{"compound": "AuGaS2", "space_group": "R-3m", "method": "GGA-PBEsol", "m_e* [m_e]": 0.24}
{"compound": "Na5H4F", "space_group": "C2/m", "system": "(110) surface, 9.5 Å film", "method": "r²SCAN", "surface energy per unit area [J m⁻²]": 0.65}
{"compound": "FePtTe4", "space_group": "P2/m", "method": "SevenNet-0 (machine-learned potential)", "volume per atom [Å³/atom]": 24.3}
{"compound": "CsSn2Br5", "space_group": "Fmmm", "system": "neutral Sn vacancy defect (Vac_{Sn}), 32-atom cell, from the pure elements", "method": "PBEsol+D3", "remark": "doubtful: it includes the strain energy of another functional's geometry", "ΔE_f [eV]": 2.85}